Within r²SCAN, orthorhombic Fe4Zr3Ge2Si2 (Immm, No. 71) is found to have a magnetization M of 0.00 μB per atom. Within r²SCAN+rVV10, Rb3NaSe2 (Ibam) is found to have an energy above the convex hull of 41 meV atom⁻¹, a cohesive energy per atom of 2.75 eV per atom and a D_calc of 3.39 g/cm^3.